DFT results

Within DFT (PBEsol), S substituting for Ni at the (110) twin boundary in MnP-type NiSi (1.47 solute atoms per nm²) (remark: not checked against measurements) is found to have a segregation energy from the same sort of site in bulk NiSi (negative if bound) (most stable site) of -0.62 eV.